DFT results

When Y2AlTe(010) (Cmcm, orthorhombic) is calculated with r²SCAN, the work function is 3.57 eV.